Calculated properties

crystal	symmetry	theory	G-modulus [GPa]	Young modulus [GPa]
TlCuO	I4₁/acd	r2SCAN+U	7	20
Na₂Nd₃Te₂Se₃	R3m	r2SCAN meta-GGA	24	59
Si₄C₄O	P3̄m1	r2SCAN meta-GGA	184	434
KCu₃AuTe₂	P4/nmm	r2SCAN meta-GGA	15	40
FrLuO₂	Pbca	r2SCAN+rVV10	19	50
Be2BN	R-3m	r2SCAN meta-GGA	133	322
cubic perovskite SrMnO₃	-	r2SCAN+U	129	314
ScZrN₂	P4/mmm	r2SCAN meta-GGA	173	418
Ca₈Mg₂NiPt	Imm2	r2SCAN meta-GGA	12	33
Ba₃SrGa₃Al₃O₁₂Te	R3c	r2SCAN meta-GGA	34	90
IrZnAs	C2/m	r2SCAN meta-GGA	47	127
MgFe2PdO6	R3	r2SCAN+U	90	234